Calculations on CoNi5O8 (space group F-43m) with mBEEF yield a net magnetic moment of 0.77 μB/atom.